{"formula": "Co1 Ir2", "sg": "C2/m, No. 12", "case": "(100) surface, 9.3 Å film", "xc": "BLYP", "work function [eV]": 4.54}
{"formula": "Ta4AuC2As", "sg": "P-6m2", "xc": "HSE06 hybrid DFT", "density of electronic states g(E) within roughly 0.2 eV on either side of the Fermi level [states/eV per atom]": 0.237}
{"formula": "Ba1 Ca1 Zn1", "sg": "P4/nmm, No. 129", "case": "(101) surface, 11.1 Å film", "xc": "DFT (PBEsol)", "surface energy γ [J m-2]": 0.60}
{"formula": "Ca3 Hf1 N6 Zr2", "sg": "C2/m, No. 12", "case": "N-site As (next to 3 Ca, 2 Hf and 1 Zr), 1 in 18", "xc": "HSE06 hybrid DFT", "calculated largest energy gap near the Fermi level [eV]": 1.047, "calculated E_gap (HOMO-LUMO) [eV]": 1.047}
{"formula": "C2 V3", "sg": "Cmcm, No. 63", "case": "(010) surface, 4.6 Å film", "xc": "r2SCAN meta-GGA", "work function [eV]": 4.70}
{"formula": "Co3 Ga6 Ni2 Ru1", "sg": "I4mm, No. 107", "xc": "DFT (PBEsol)", "density of electronic states g(E) within roughly 0.4 eV on either side of the Fermi level [states/eV per atom]": 0.484, "spin polarization P close to the Fermi level [%]": 3.23, "max. atomic spin moment ms [μB]": 0.310}
{"formula": "Sc2Cu2Sn", "sg": "Cmmm", "case": "(110) surface, 11.9 Å film", "xc": "r2SCAN meta-GGA", "density of electronic states g(E) within roughly 0.2 eV on either side of the Fermi level [states/eV per atom]": 0.705}
{"formula": "Bi3 O4 Se2 Y1", "sg": "Amm2, No. 38", "xc": "DFT-LDA", "average electron effective mass [m₀]": 0.35}
{"formula": "Pt2 W1", "sg": "Immm, No. 71", "case": "W-site Ag, 1 in 9", "xc": "DFT (PBEsol)", "density of electronic states g(E) within roughly 0.4 eV on either side of the Fermi level [states/eV per atom]": 0.583}
{"formula": "Al3 Cu4 Zn1", "sg": "Pmma, No. 51", "case": "Al-site In (site 1 of 3), 1 in 12", "xc": "HSE06 hybrid DFT", "density of electronic states g(E) within roughly 0.4 eV on either side of the Fermi level [states/eV per atom]": 0.174}
{"formula": "ScHfZr6", "sg": "P-6m2", "case": "W substituting for Zr (site 1 of 2), 1 in 18", "xc": "rev-vdW-DF2", "density of electronic states g(E) within roughly 0.4 eV on either side of the Fermi level [states/eV per atom]": 1.067}
{"formula": "Ca3 N3 Ni4 Si4", "sg": "I4/mmm, No. 139", "xc": "HSE06 hybrid DFT", "enthalpy of formation [eV per atom]": -0.84}
{"formula": "CeO", "sg": "Fm-3m", "case": "neutral H interstitial, 32-atom cell", "xc": "r2SCAN meta-GGA", "largest displacement of a host atom [Å]": 0.118}
{"formula": "ScTe (scandium monotelluride)", "sg": "P6₃/mmc, No. 194", "case": "Sc-site Sn, 25% Sn", "xc": "DFT-LDA", "density of electronic states g(E) within roughly 0.4 eV on either side of the Fermi level [states/eV per atom]": 0.610}
{"formula": "As1 Te2 Tl1", "sg": "R3m, No. 160", "case": "(112̄0) surface, 8.3 Å film", "xc": "PET-OMat-S (machine-learned potential)", "surface energy γ [J m-2]": 0.13}
{"formula": "Hf1 Mo8 Nb2", "sg": "C2/m, No. 12", "case": "(110) surface, 9.3 Å film", "xc": "HSE06 hybrid DFT", "density of electronic states g(E) within roughly 0.2 eV on either side of the Fermi level [states/eV per atom]": 0.694}